Cs2KCdCl5 (Ima2) by r2SCAN+rVV10 => density 3.22 g/cm³, energy above competing phases 41 meV/atom, cohesive energy 3.18 eV/atom
In2Ni3Tm (R3m) by DFT (r2SCAN) (remark: 4f moments left out) => magnetic moment 0.00 μB per atom